First-principles data

We ran PBEsol on alpha-WO3 [#129] and found that its total energy with respect to the Pbcm structure is 6.50 meV per atom.

We ran LDA on NaSH [#129] and found that its total energy with respect to the Pbcm structure is 33.92 meV per atom.

When tetragonal PbO is calculated with LDA (remark: doubtful: it includes the strain energy of another functional's geometry), the total energy with respect to the Pbcm structure is -16.83 meV per atom.